First-principles data

At the DFT-r2SCAN level, CaCoPdSi₂ (I-4m2) (remark: metallic, and in good metals electrons carry most of the heat) shows a ratio of bulk to shear moduli (K/G) of 1.64, a longitudinal acoustic velocity of 6.11 km/s, a shear-wave speed cs of 3.54 km/s, a mean sound velocity vm of 3.93 km/s, a Debye temperature (ΘD) of 462 K and a κph,min of 1.1 W/(m K).

At the DFT-r2SCAN level, Zr4Fe2Ga5 (P2/m) shows an average partial charge on zirconium by Bader partitioning of 1.33 e, an average partial charge on iron by Bader partitioning of -0.95 e and an average partial charge on gallium by Bader partitioning of -0.68 e.